Computed values

monoclinic Ag2PbI4 in No. 12 | MS0 (remark: doubtful) | hole mass (harmonic mean over directions): 1.258 m_e
La2OTeS in Ima2 | SCAN+rVV10 | formation energy: -2.7 eV per atom
orthorhombic SrMgPdSn2 in No. 22 | PBEsol | density of states within about 0.4 eV of the Fermi level: 0.436 states/eV per atom | highest zone-centre vibration of the computed cell: 268.9 cm⁻¹
orthorhombic Ti3NiPd2Ge3 in No. 38, +1.5% uniaxial strain parallel to [100] | r2SCAN | longest distance from Pd to its first shell of neighbours: 3.050 Å | mean transverse strain: -0.505 %
rhombohedral V3Mo3Si2 in No. 155 | HSE06 | computed band gap: 0.0 eV
orthorhombic NaAlPoTe in No. 46 | SCAN+rVV10 | electron effective mass: 0.27 electron masses
trigonal Cd2Zn2SSe3 in No. 156 | PBEsol | electron effective mass: 0.09 electron masses
tetragonal AgCuZnSiSe4 in No. 82, ε_biax = +1% in the (100) plane, all other strains zero | HSE06 | mean distance to the nearest neighbour: 2.396 Å | shortest distance from Si to its first shell of neighbours: 2.308 Å | longest distance from Si to its first shell of neighbours: 2.308 Å